aqueous half-reaction [Sn(OH)4(H2O)2] + 2 H⁺ + 2 e⁻ ⇌ [Sn(OH)2(H2O)] + 3 H2O; r²SCAN-D4/SMD//B3LYP-D4 with no outer waters (remark: the same calculation in ωB97M-V/SMD missed its lab check; the method's mean absolute error on like measurements is 0.26 V); standard electrode potential relative to the standard hydrogen electrode (SHE) 0.21 V
dissociation of adsorbed cyclo[C(CH₂CH₃)CH₂CH₂CH₂CHCH] into cyclo[C(CH₂CH₃)CH₂CH₂CHCHCH]* and H* on Mo(110); harmonic transition-state theory on optB88-vdW//rev-vdW-DF2 (remark: the same calculation in rev-vdW-DF2 missed its lab check on barriers); log10 k_f(200 °C) in s⁻¹ 11.5; log10 k_f(300 °C) in s⁻¹ 11.9; log10 k_f(400 °C) in s⁻¹ 12.2; log10 of the reverse rate constant in s⁻¹ at 300 °C, per site at unit coverages 5.2
pristine W(110), reaction [C2H3O2]* + MoCp2H2 → H* + [C2H3O2]MoH(C5H5)2* (MoCp2H2 = bis(cyclopentadienyl)dihydridomolybdenum) at a full inhibitor layer of acetic acid (bound by AcOH → C2H3O2* + ½ H2; 7.4 per nm²), less one molecule per cell,, 1.48 nm² cell; rev-vdW-DF2//r²SCAN+rVV10 (remark: not checked against measurements; from a constrained structure, not a true saddle); E_TS relative to the separated reactants 7.57 eV; transition-state energy relative to the adsorbed state 7.95 eV
intermediate in the aqueous cleavage of the Si-O bond of Si(OH)3-OSiH3 (a cluster model of SiO2) by HO2⁻ (keeping its O-O bond), 3 further explicit waters, etchant at 1 mol/L, associative path; at this point: adduct; ωB97M-V/SMD//B3LYP-D4; Si(central)–O(leaving) Wiberg index 0.57; IAO net charge q(Si) of the central atom 1.85 e; net atomic charge of the leaving O from IAO population analysis -1.04 e
ceria (CeO₂) in No. 225, W(Ce) defect; HSE (remark: this charge state isn't settled); nearest-neighbour distance d_NN of W (neighbour: O), charge +3 1.81 Å; off-centre displacement of the W atom at charge +3 0.16 Å
polar orthorhombic (Pca21) ZrO2 with Ba on 3.12% of the cation sites and compensating vacancies on 1.56% of the O sites, (001) film at -2% biaxial strain, one quasi-random Zr31BaO63 cell, uniform polarization reversal through the tetragonal structure; r²SCAN+rVV10 (remark: not checked against measurements; the reversed state isn't stable); barrier to reach the tetragonal phase 43.1 meV per formula unit
3C-SiC in F-43m, vacancy on Si's site, charge +2, no free-carrier scattering, 1e20 defects/cm³; r²SCAN + T-matrix and Boltzmann transport (remark: this method missed its lab check on dopants that give free carriers; the defect's scattering is probably a little low; may not be converged in the phonon mesh; the change in the bonds probably reaches beyond the atoms calculated; rough, as its electronic state depends on the k-points; a lower structure may have been missed; this charge state may not be the stable one); κ_L reduction at room temperature 63 %; additional thermal resistivity at room temperature 3.3 m K/kW
gaseous NFBr2⁻, doublet, much stretched, anion of: dibromofluoroamine; ωB97X-D3(BJ); lowest integrated spin density on a single Br atom (Hirshfeld partitioning) 0.05; maximum Hirshfeld spin population on a single Br atom 0.19
Al₃Lu in No. 221, Clᵢ defect; r²SCAN + defect scattering theory (remark: not checked against measurements; a host atom left its site as it relaxed); residual resistivity per atomic percent in the dilute limit 33.4 μΩ cm per at.%
the fourth transition state in the aqueous cleavage of the Si-N bond of Si(NH2)2F-NHSiH3 (a cluster model of silicon nitride) by water (helped by HF), 3 further explicit waters, etchant at 1 mol/L, associative path; at this point: Si-O forms; B3LYP-D4/C-PCM; Si-N bond distance (bond to the leaving group) 1.718 Å; imaginary frequency magnitude 52 cm⁻¹; forming Si–O bond distance 3.169 Å; angle between the incoming and leaving groups at the reaction center 175 °
Cl₅Mo in No. 2; optB88-vdW//rev-vdW-DF2 (remark: not checked against measurements; has imaginary modes; open d shells are described poorly without a U); harmonic ΔG of formation from Mo(s) + Cl₂(g) at 200 °C and 1 bar Cl₂ -0.756 eV atom⁻¹; harmonic ΔG of formation from Mo(s) + Cl₂(g) at 300 °C and 1 bar Cl₂ -0.695 eV atom⁻¹; harmonic ΔG of formation from Mo(s) + Cl₂(g) at 400 °C and 1 bar Cl₂ -0.634 eV atom⁻¹
gaseous GaH(NH2), name: amidohydridogallium; ωB97M-V//ωB97X-D3(BJ); weight of Ga-centered 4p orbitals in the relaxed anion's excess-electron orbital 46 %; weight of Ga-centered 4s orbitals in the relaxed anion's excess-electron orbital 30 %; weight of H-centered 1s orbitals in the relaxed anion's excess-electron orbital 17 %; rms radius of the anion orbital holding the extra electron after geometry relaxation 2.0 Å
initially bare wurtzite ZnO(10-10), after adsorbing 1.5 HCl per nm², reaction HCl(g) → HCl(surface, split or whole), 1.34 nm² cell; RPBE//r²SCAN+rVV10 (remark: not checked against measurements); coverage-averaged reaction energy, 0 → this coverage -1.78 eV; avg. reaction energy, initial coverage 0.7 nm⁻², final coverage as stated -1.94 eV
cubic MgO (110) slab model (rock salt, Fm-3m, 10 cation layers, no substrate), bare; r²SCAN+rVV10 (remark: not checked against measurements; the k-mesh can miss a band edge); depth of the bulk conduction band minimum below the mean vacuum level of the two faces 0.06 eV
an isolated pair of neutral Cl and Cs atoms, lowest electronic state found, classical scattering by the repulsive part of the potential, by centre-of-mass energy; scalar-relativistic MP2 (remark: not checked against measurements); diffusion cross-section Q⁽¹⁾ at E = 100 eV 4.99 Å²; diffusion cross-section Q⁽¹⁾ at E = 300 eV 2.93 Å²; diffusion cross-section Q⁽¹⁾ at E = 1000 eV 1.42 Å²; diffusion cross-section Q⁽¹⁾ at E = 3000 eV 0.682 Å²
SiTi in No. 62, Hᵢ migration, no tunneling, in the fastest direction, along [010], under 1 bar of H2, as if the solution stayed dilute and no compound formed; r²SCAN + harmonic transition-state theory (remark: not checked against measurements); log₁₀ of the permeability Φ (atoms m⁻¹ s⁻¹) at 100 °C 7.0; log₁₀ of the permeability Φ (atoms m⁻¹ s⁻¹) at 400 °C 12.4; log₁₀ of the permeability Φ (atoms m⁻¹ s⁻¹) at 800 °C 15.0
interstitial H in amorphous Ga-Zn oxide (Ga:Zn = 5:1), 174-atom sample no. 4; DD-PBE0 (remark: a learned potential made the glass; not checked against measurements); (+1/-1) CTL below the CBM (minimum-energy site for each charge, hydridic H only at -1) 0.16 eV; +1/-1 transition level depth below the conduction band edge, from the global-minimum site of each charge state 0.16 eV
2H-WSe2 (P63/mmc) with As on 6.25% of the Se sites (2.0×10²¹ cm⁻³), bulk layered crystal, periodic array of neutral dopants, at the undoped r2SCAN+rVV10 lattice, no spin-orbit coupling; LAK on r²SCAN+rVV10 geometries (remark: the same calculation in HSE06 missed its lab check); rigid-band optical mass of the undoped host at the same hole density 0.881 m0; unscreened plasma energy of the undoped host in the rigid-band approximation at the same hole concentration 1.78 eV
PF₃ adsorbed on Al/Ni-terminated NiAl(110), 0.94 nm² cell; r²SCAN+rVV10//rev-vdW-DF2 (remark: not checked against measurements; the surface itself rearranges; a forced packing, past saturation); mean energy of adsorption per adsorbed species at 6.4 nm⁻² (more negative = stronger binding, zero = unbound) -0.84 eV
Rh₂Si in No. 62, exchange of a host Rh atom with a neighboring Rh vacancy, 2.8 Å jump with fractional vector -0.37, 0, 0.27, from the 4c Rh site whose nearest neighbor is Si at 2.47 Å to the 4c Rh site whose nearest neighbor is Si at 2.39 Å; r²SCAN + a wind-force scattering model (remark: this method missed its lab check; its sign is often wrong in transition metals); electron-wind parameter K = ρZ_wind for I ∥ jump vector, counted negative when the wind drives the atom along the electron flow -120 uOhm cm; wind effective valence times resistivity, K, for current flow parallel to a (negative sign for a wind force along the electron flow) -119 uOhm cm; electron-wind coefficient K = Z*_wind ρ for current along c (negative for a push along the electron flow) -121 uOhm cm
S-substituted amorphous HfO₂ (10.0 O/nm² replaced, initially bare surface), 1.20 nm² cell; r²SCAN+rVV10 (remark: a rebuilt layer, which a real surface needn't reach; from a provisional projection; one patch of a glass that a learned potential made; the slab may be too thin); mean S-Hf ICOHP for added S bonded to 2 Hf -5.28 eV; ⟨ICOBI⟩(S–Hf), added S, CN_Hf = 2 1.03
low-density amorphous InGaZnO₄ (5.24 g/cm³), interstitial H (charge 0; with a neutral H atom or a hole on O); HSE06 on r²SCAN geometries (remark: not checked against measurements; a learned potential made the glass; such forms are almost never the stable ones; some sites ionize in HSE06); standard deviation of the full EPR spectrum due to In, Ga and H hyperfine coupling, averaged over 7 sites 22.0 mT; total In, Ga and H hyperfine broadening of the ESR signal (1σ), lowest of 7 sites 16.8 mT; largest overall EPR linewidth (standard deviation) from In, Ga and H hyperfine interactions across 7 sites 33.5 mT; 1σ spread among 7 sites in the standard deviation of the whole electron spin resonance pattern due to indium, gallium and hydrogen hyperfine splittings 5.3 mT
SiH3(NMe2) adsorbed on a free monolayer of WSe2, coverage 0.66 per nm², intact; r²SCAN+rVV10 (remark: not checked against measurements); adsorption energy (negative if bound) -0.44 eV
P21/c monoclinic phase of HfO₂ with Cr dopants at 12.5% of cation sites and charge-neutralizing O vacancies at 3.12% of sites, stress-free, one quasi-random Hf28Cr4O62 cell; r²SCAN (remark: not checked against measurements); mean optical dielectric constant 4.62